First-principles data

Crystal & Space group & Case & Functional & Strain-induced change in total energy [meV per atom] & Average in-plane stress (tensile positive) [GPa] \\
\hline
rock-salt ScN & Fm-3m & +3% biaxial strain in the (110) plane, other dimensions held & r2SCAN & 32.34 & 14.23 \\
Ga$_4$AlN$_2$As$_3$ & R3m, No. 160 & (0001) biaxial strain, ε = +0.5% & PET-OMat-S (machine-learned potential) & 0.436 & 0.743 \\